Simulation summary

CdCu2O4 (Fd-3m, no. 227) by SevenNet-l3i5 (machine-learned potential) => Poisson's ratio (Hill average) 0.430
AlRuNbMg (F-43m, no. 216) by DFT (PBEsol) => Poisson's ratio (Hill average) 0.310, longitudinal speed of sound in a polycrystal 6.242 km/s, transverse speed of sound in a polycrystal 3.277 km/s, elastic Debye temperature 439.6 K
B2 AlRh (Pm-3m, no. 221) by r2SCAN meta-GGA => Poisson's ratio (Hill average) 0.276, longitudinal speed of sound in a polycrystal 6.712 km/s, transverse speed of sound in a polycrystal 3.734 km/s, elastic Debye temperature 523.9 K
pyrochlore Sc2Si2O7 (Fd-3m) by r2SCAN meta-GGA => Poisson's ratio (Hill average) 0.245, longitudinal speed of sound in a polycrystal 10.69 km/s, transverse speed of sound in a polycrystal 6.214 km/s, elastic Debye temperature 981.7 K
MgSc3O (Pm-3m, no. 221) by HSE06 hybrid DFT => Poisson's ratio (Hill average) 0.194, longitudinal speed of sound in a polycrystal 7.536 km/s, transverse speed of sound in a polycrystal 4.645 km/s, elastic Debye temperature 582.9 K
Zn20Fe2Ti (Fd-3m, no. 227) by r2SCAN meta-GGA => Poisson's ratio (Hill average) 0.262, longitudinal speed of sound in a polycrystal 5.121 km/s, transverse speed of sound in a polycrystal 2.910 km/s, elastic Debye temperature 401.2 K
NpO (Fm-3m, no. 225) by DFT (PBEsol) => Poisson's ratio (Hill average) 0.277, longitudinal speed of sound in a polycrystal 4.731 km/s, transverse speed of sound in a polycrystal 2.630 km/s, elastic Debye temperature 364.3 K
Ni5PdFeMn3 (Pmm2, no. 25) by DFT (PBEsol) => Poisson's ratio (Hill average) 0.316, longitudinal speed of sound in a polycrystal 5.266 km/s, transverse speed of sound in a polycrystal 2.732 km/s, elastic Debye temperature 401.7 K
TaNbW2 (F-43m) by HSE06 hybrid DFT => Poisson's ratio (Hill average) 0.389
Mn3Co5 (Pmm2) by DFT (PBEsol) (remark: doubtful) => Poisson's ratio (Hill average) 0.263, longitudinal speed of sound in a polycrystal 7.014 km/s, transverse speed of sound in a polycrystal 3.981 km/s, elastic Debye temperature 608.2 K
CuCr4Te8 (F-43m, no. 216) by SevenNet-l3i5 (machine-learned potential) => Poisson's ratio (Hill average) 0.371, longitudinal speed of sound in a polycrystal 2.839 km/s, transverse speed of sound in a polycrystal 1.286 km/s, elastic Debye temperature 146.0 K
Pt3Co3Re2MnV3 (P-1, no. 2) by r2SCAN meta-GGA (remark: doubtful) => Poisson's ratio (Hill average) 0.253, longitudinal speed of sound in a polycrystal 5.184 km/s, transverse speed of sound in a polycrystal 2.980 km/s, elastic Debye temperature 415.1 K